First-principles data

| crystal | symmetry | system | method | remark | E_surf [J/m²] |
|---|---|---|---|---|---|
| ZnLa2Ca | No. 99 | (110) facet, 10.3 Å film | PET-MAD-S 1.6 (machine-learned potential) | - | 0.69 |
| Mg5Pd4In4 | I4/m | (101) surface, 9.9 Å film | PBEsol | - | 1.03 |
| Cu2PtMn | No. 139 | (100) facet, 7.4 Å film | HSE06 | doubtful: it includes the strain energy of another functional's geometry | 1.59 |
| TaY4N5 | No. 79 | (110) facet, 21.1 Å film | HSEsol | doubtful: it includes the strain energy of another functional's geometry | 2.00 |